First-principles data

Formula  Case  Functional  Remark  Result
reaction Ru(C2H5)Cp(CO)2* → Ru(cyclo[CCHCHCHCH])(C2H5)(CO)2* + H* on Ru(10-15) precovered with 8.9 CO per nm²  surface cell area 1.69 nm²  harmonic transition-state theory on rev-vdW-DF2  this method missed its lab check on clean surfaces' barriers; the barrier may be far too high, as the path may not begin at the reactant's lowest pose; any barrier to entering the layer is left out; may be too fast, as any rise to the separated fragments isn't counted  log10 γ (reaction probability per gas-phase collision with the surface, no blocking by the layer, 300 °C) 0.0
elementary step CH3CH(CH3)OH* → CH3CH(CH3)O* + H* on PF3-covered Ir(111) with 2.9 preadsorbed PF3 per nm²  surface cell area 1.03 nm²  harmonic transition-state theory on rev-vdW-DF2  this method missed its lab check on clean surfaces' barriers; any barrier to entering the layer is left out; may be too fast, as any rise to the separated fragments isn't counted  log10 γ (reaction probability per gas-phase collision with the surface, no blocking by the layer, 300 °C) -1.6
surface reaction HCOOH(ads) → CHOH(ads) + O(ads) on Cp-covered Rh(111) (1.9 Cp nm⁻²)  surface cell area 1.57 nm²  harmonic transition-state theory on RPBE//rev-vdW-DF2  any barrier to entering the layer is left out  log10 γ (reaction probability per gas-phase collision with the surface, no blocking by the layer, 300 °C) -15.5
surface reaction MoO2I2_ads → MoOI2_ads + O_ads on Mo(321) with 5.4 × 10¹⁴ cm⁻² of preadsorbed Al  surface cell area 1.11 nm²  harmonic transition-state theory on optB88-vdW//rev-vdW-DF2  the same calculation in rev-vdW-DF2 missed its lab check on clean surfaces' barriers; may be too fast, as any rise to the separated fragments isn't counted  log10 of the reaction probability per gas-surface collision at 300 °C 0.0